Computed values

[r²SCAN+rVV10] layered hexagonal (held flat) AlN with In on 16.7% of the cation sites, clamped to the wurtzite phase's (0001) plane at 0% biaxial strain, one quasi-random Al40In8N48 cell (remark: the same calculation in HSE06 missed its lab check): theoretical Eg (counting any defect levels) = 2.94 eV